formula & symmetry & case & experiment & method & remark & result \\
\hline
ZnMgTlBO3Br2 & R3, #146 & - & - & HSE06 & - & lowest zone-centre optic mode frequency (negative when imaginary) 27.56 1/cm \\
zinc-blende ZnTe & - & uniaxial [001] strain of -1.2% & unstrained ZnTe (zincblende, F-43m): band gap = 2.3 eV & HSE06 & - & calculated VBM–CBM gap 2.21 eV \\
cesium lanthanum silver bromide (Cs2LaAgBr6) & Fm-3m, #225 & - & - & TASK & - & calculated VBM–CBM gap 4.23 eV \\
Sr4SeS2Te & Pmmm & - & - & DD-r2SCANH & - & calculated VBM–CBM gap 3.61 eV \\
In3AlNP2As & Pm, #6 & - & - & SOGGA11 & - & calculated VBM–CBM gap 0.00 eV \\
HfZr2Ru3 & P4/mmm & - & - & OFR2 & - & E_form -0.71 eV atom⁻¹ \\
cesium rubidium lithium iodide (CsRbLi2I4) & Imm2, #44 & (100) biaxial strain, ε = -2% & - & PBEsol & - & energy relative to the unstrained structure 2.315 meV per atom; half-trace of the in-plane stress tensor (compression negative) -0.475 GPa \\
D1a Cu4Ti & - & - & - & PBEsol & - & elastic modulus C33 193.8 GPa; elastic modulus C44 97.03 GPa; Drude ħω_p (rms average over x, y and z) 3.178 eV; ħω_p,ab 2.774 eV; c-axis unscreened plasma energy 3.862 eV; orientation-averaged ρλ product 19.46 10⁻¹⁶ Ω m² \\
tantalum niobium tungsten oxide (Ta2NbWO6) & R3, #146 & - & - & r2SCAN & - & V/N 11.3 Å^3/atom \\
strontium niobium oxide (Sr2NbO4) & I4/mmm, #139 & [110] axis strained by +2%, remaining dimensions unchanged & - & PBEsol & - & lowest zone-centre optic mode frequency (negative when imaginary) 71.16 1/cm \\
Ca2Sr2Rb3CsAs4 & Fmm2, #42 & - & - & optB88-vdW & - & V/N 38.1 Å^3/atom \\
Ca2AuN & R-3m & - & - & PBEsol & doubtful & effective mass of electrons 0.13 m_e \\